With optPBE-vdW, we obtain for a neutral Ir vacancy in LaIrCu (C2/m) (36-atom cell) a density of states N(E) averaged over approximately EF ± 0.4 eV of 0.577 states/eV per atom. With r2SCAN meta-GGA, we obtain for Ge5 Nb1 Si3 Ti3 (P2, no. 3) a density of states N(E) averaged over approximately EF ± 0.4 eV of 0.294 states/eV per atom. Calculations on Nb substituting for V in D022 VPd3 (I4/mmm) (1 in 8) with HSE06 hybrid DFT (remark: doubtful: the cells may be in different spin or electronic states, so their differences needn't come from the stated change) yield a density of states N(E) averaged over approximately EF ± 0.4 eV of 0.488 states/eV per atom, a spin polarization P close to the Fermi level of 22.62 %, a net magnetic moment of the simulation cell (spin only) of 11.5 μB and a largest local spin magnetic moment μ_spin of 2.031 μB. Calculations on a neutral C-on-N antisite in Zr2Nb2CN (P4mm) (24-atom cell) with WC yield a density of states N(E) averaged over approximately EF ± 0.4 eV of 0.720 states/eV per atom. Calculations on KHfS2 (R-3m) with MS0 yield a density of states N(E) averaged over approximately EF ± 0.4 eV of 0.357 states/eV per atom. With N12, we obtain for Si substituting for Ge (next to 6 Co and 3 Ti) in TiCoGe (P31m) (1 in 9) a density of states N(E) averaged over approximately EF ± 0.4 eV of 0.838 states/eV per atom, a spin polarization P close to the Fermi level of 1.16 %, a net magnetic moment of the simulation cell (spin only) of 0.624 μB and a largest local spin magnetic moment μ_spin of 0.088 μB. Calculations on CaC12 (P6/mmm) with SCAN+rVV10 yield a density of states N(E) averaged over approximately EF ± 0.4 eV of 0.177 states/eV per atom. With r2SCAN meta-GGA, we obtain for Nb substituting for Ti in TiCu2 (P6/mmm) (1 in 9) a density of states N(E) averaged over approximately EF ± 0.4 eV of 0.605 states/eV per atom. Calculations on Cu9 Hf2 Sc1 (C2/m, no. 12) with r²SCAN+SOC yield a density of states N(E) averaged over approximately EF ± 0.4 eV of 0.747 states/eV per atom. Calculations on Ir3 Mn1 (P-6m2, no. 187) with r2SCAN meta-GGA yield a density of states N(E) averaged over approximately EF ± 0.4 eV of 0.925 states/eV per atom. With DFT-LDA, we obtain for Au1 Ba8 Cu3 Ir4 (R3m, no. 160) a density of states N(E) averaged over approximately EF ± 0.4 eV of 0.638 states/eV per atom. Calculations on Vac_Mo⁰ (site 5 of 6) in Al4 Mo11 Nb1 (Amm2, no. 38) (supercell of 32 atoms) with r2SCAN meta-GGA yield a density of states N(E) averaged over approximately EF ± 0.4 eV of 0.541 states/eV per atom. With DFT (PBEsol), we obtain for Zr4NbAu3 (P4/mmm) a density of states N(E) averaged over approximately EF ± 0.4 eV of 1.100 states/eV per atom. Calculations on Vac_Pd⁰ (10-fold site) in Ba1 Pd8 Pt4 (C2/m, no. 12) (supercell of 26 atoms) with DFT-LDA yield a density of states N(E) averaged over approximately EF ± 0.4 eV of 1.282 states/eV per atom. Calculations on Ta5Mo (P4/mmm) with HSE06 hybrid DFT yield a density of states N(E) averaged over approximately EF ± 0.4 eV of 0.949 states/eV per atom. Calculations on Ru5 Sc6 (Immm, no. 71) with r2SCAN meta-GGA yield a density of states N(E) averaged over approximately EF ± 0.4 eV of 0.636 states/eV per atom, a Voigt–Reuss–Hill shear modulus of 36.42 GPa, a VRH Young's modulus of 99.37 GPa, an isotropic Poisson ratio (VRH) of 0.364, a polycrystalline P-wave velocity of 5.076 km/s and a polycrystalline shear wave velocity of 2.347 km/s. Calculations on ordered Mg₁.₅Cd₀.₅Cu₃Si (P3m1, no. 156) with HSE06 hybrid DFT (remark: doubtful) yield a density of states N(E) averaged over approximately EF ± 0.4 eV of 0.173 states/eV per atom. With r2SCAN meta-GGA, we obtain for Ta_Nb⁰ in Mo3 Nb1 Ta4 (Pmmm, no. 47) (supercell of 32 atoms) a density of states N(E) averaged over approximately EF ± 0.4 eV of 0.912 states/eV per atom. Calculations on Au_Ag (13-fold site) in Ag4 Ba1 Mg2 Zn1 (R-3m, no. 166) (substitution level 1/16) with r2SCAN meta-GGA yield a density of states N(E) averaged over approximately EF ± 0.4 eV of 0.407 states/eV per atom. With DFT-LDA, we obtain for a neutral Cu-on-Mn antisite in LiCu3MnSe4 (P-43m) (36-atom cell) a density of states N(E) averaged over approximately EF ± 0.4 eV of 0.558 states/eV per atom, a spin polarization P close to the Fermi level of 40.40 %, a net magnetic moment of the simulation cell (spin only) of 6.953 μB and a largest local spin magnetic moment μ_spin of 2.715 μB. With mBEEF, we obtain for Pd2 W1 (I4/mmm, no. 139) a density of states N(E) averaged over approximately EF ± 0.4 eV of 0.706 states/eV per atom. With DFT (PBEsol), we obtain for Nbᵢ⁰ in Al1 C1 N1 Nb1 (P3m1, no. 156) (supercell of 36 atoms) a density of states N(E) averaged over approximately EF ± 0.4 eV of 0.270 states/eV per atom. With DFT-LDA, we obtain for 4Hb-TaSe2 (P63/mmc) a density of states N(E) averaged over approximately EF ± 0.4 eV of 0.558 states/eV per atom. Calculations on Snᵢ⁰ in K2 O6 Sn1 Ta1 (Fm-3m, no. 225) (supercell of 30 atoms) with HISS yield a density of states N(E) averaged over approximately EF ± 0.4 eV of 0.087 states/eV per atom.